CaAl4S7 in Pmn21 | r2SCAN meta-GGA | effective mass of electrons 0.78 m₀
C8H14O10 in P21/c | r2SCAN+rVV10 | effective mass of electrons 10.00 m₀
MgMnV4O12 in C2 | r2SCAN+U | effective mass of electrons 7.30 m₀
Ca3(AsO4)2 in C2/m | r2SCAN meta-GGA | effective mass of electrons 0.52 m₀